Computed values

compound & space group & case & theory & remark & result \\
\hline
ZnTe (zinc telluride) & F-43m & substitutional S on the Te site at the Te-core 30° Shockley partial, b = (1/6)⟨112⟩, line along ⟨110⟩, gliding on (111), most stable core structure found, 17.3 Å of dislocation line per defect & HSE06 on r2SCAN geometries & the same calculation in r2SCAN missed its lab check in Si & defect–dislocation interaction energy at defect charge q = 0, with attraction counted as positive 0.28 eV \\
O transfer to the surface (MoO2Cl2* → MoOCl2* + O*) on the Si-terminated Mo3Si(110) slab with a preadsorbed Mo layer of 17.7 atoms nm⁻² & - & slab cell with a surface area of 1.35 nm² & RPBE//rev-vdW-DF2 & an adsorbed state may be short-lived; it may split as it lands; the barrier may be far too high, as the path may not begin at the reactant's lowest pose & reaction barrier measured from the adsorbed reactant 0.64 eV \\
brookite TiO2 with 2 Ca for Ti and 2 O vacancies in 8 formula units & - & lowest-energy config. found, stress σ = 0, s.g. P1 & r2SCAN+rVV10 & not checked against measurements; the brookite cell is probably only metastable; the brookite cell is partly reconstructed; the brookite cell's phonons weren't tested & min. lattice const. 5.181 Å; intermediate lattice parameter 5.624 Å; largest lattice constant 9.634 Å; V_cell/Z 34.60 Å³; Δr_max from ideal atomic positions 1.26 Å \\
rutile GeO2 (P42/mnm) with F on 3.12% of the O sites (2.2×10²¹ cm⁻³) & - & periodic array of neutral dopants, at the undoped r2SCAN lattice, no spin-orbit coupling & DFT (r2SCAN) & not checked against measurements & rigid-band Fermi level above the CBM of the pristine host at the same electron density 1.567 eV; rigid-band DOS at EF of the host at the same n-type carrier concentration 3e+21 per eV per cm³ \\